BaAl2P2 [P21/c] was studied in r²SCAN + SOC (remark: The undoped crystal's own electrons and holes change the coefficient by 10 μV/K or more up to 10¹⁸ per cm³ at 900 K, and the second set's often at heavier doping and lower temperature too. Those values hang on the gap, and on giving electrons and holes the same relaxation time. r2SCAN usually makes a gap too narrow. HSE06 gives these bands a gap of 1.56 eV), where its n$_i$ at 600 K equals 8.4e+14 cm⁻³ and its n$_i$ at 900 K equals 1.1e+17 cm⁻³.

Ge$_3$As$_2$Se$_6$ [R-3m, no. 166] was studied in HSE06 + SOC, where its n$_i$ at room temperature equals 1.5e+15 cm⁻³, its n$_i$ at 600 K equals 5.7e+17 cm⁻³ and its n$_i$ at 900 K equals 5.3e+18 cm⁻³.

Bi$_2$Ge$_2$S$_5$ [P-3m1, no. 164] was studied in r²SCAN + SOC (remark: The undoped crystal's own electrons and holes change the coefficient by 10 μV/K or more up to 10¹⁹ per cm³ at 600 K and up to 10²⁰ at 900 K, and the second set's often at heavier doping and lower temperature too. Those values hang on the gap, and on giving electrons and holes the same relaxation time. r2SCAN usually makes a gap too narrow. HSE06 gives these bands a gap of 0.62 eV), where its n$_i$ at room temperature equals 9.5e+15 cm⁻³, its n$_i$ at 600 K equals 1.7e+18 cm⁻³ and its n$_i$ at 900 K equals 1.3e+19 cm⁻³.

ZrTi$_2$Pt$_4$Sb$_4$ [I-42m, no. 121] was studied in r²SCAN + SOC (remark: The undoped crystal's own electrons and holes change the coefficient by 10 μV/K or more up to 10¹⁹ per cm³ at 900 K, and the second set's often at heavier doping and lower temperature too. Those values hang on the gap, and on giving electrons and holes the same relaxation time. HSE06 gives these bands a gap of 1.40 eV), where its n$_i$ at 600 K equals 2.4e+16 cm⁻³ and its n$_i$ at 900 K equals 1.2e+18 cm⁻³.

Cu2InAlSe2S2 [P1] was studied in HSE06 + SOC, where its n$_i$ at 900 K equals 9.8e+14 cm⁻³.

Within r²SCAN + SOC, Rb2PdC2 [P-3m1] is found to have a n$_i$ at 900 K of 1.4e+16 cm⁻³.

Within HSE06 + SOC, ScRhTe [F-43m, no. 216] is found to have a n$_i$ at 600 K of 7e+15 cm⁻³ and a n$_i$ at 900 K of 3e+17 cm⁻³.

Within r²SCAN + SOC, Y$_3$In$_3$ZrSe$_8$ [R-3m, no. 166] (remark: The undoped crystal's own electrons and holes change the coefficient by 10 μV/K or more up to 10¹⁸ per cm³ at 300 K, up to 10¹⁹ at 600 K and up to 10¹⁹ at 900 K, and the second set's often at heavier doping and lower temperature too. Those values hang on the gap, and on giving electrons and holes the same relaxation time. r2SCAN usually makes a gap too narrow. HSE06 gives these bands a gap of 0.48 eV) is found to have a n$_i$ at room temperature of 2e+17 cm⁻³, a n$_i$ at 600 K of 4.1e+18 cm⁻³ and a n$_i$ at 900 K of 1.5e+19 cm⁻³.

Na$_2$AuSb [Cmcm, no. 63] was studied in HSE06 + SOC, where its n$_i$ at room temperature equals 2.4e+14 cm⁻³, its n$_i$ at 600 K equals 1.8e+17 cm⁻³ and its n$_i$ at 900 K equals 2.3e+18 cm⁻³.

Within HSE06 + SOC, MgHgSeS [R3m, no. 160] is found to have a n$_i$ at 600 K of 2.8e+14 cm⁻³ and a n$_i$ at 900 K of 2.2e+16 cm⁻³.

PtS$_4$F [P-1, no. 2] was studied in r²SCAN + SOC, where its n$_i$ at 900 K equals 4.4e+15 cm⁻³.

Within r²SCAN + SOC, beta-strontium disilicide [I4$_1$/amd, no. 141] (remark: The undoped crystal's own electrons and holes change the coefficient by 10 μV/K or more up to 10²¹ per cm³ at 300 K, up to 10²¹ at 600 K and up to 10²¹ at 900 K, and the second set's often at heavier doping and lower temperature too. Those values, of which some even have their sign reversed, hang on the overlap, and on giving electrons and holes the same relaxation time. r2SCAN can close a real gap. HSE06 gives these bands no gap) is found to have a n$_i$ at room temperature of 1.7e+21 cm⁻³, a n$_i$ at 600 K of 1.8e+21 cm⁻³ and a n$_i$ at 900 K of 1.8e+21 cm⁻³.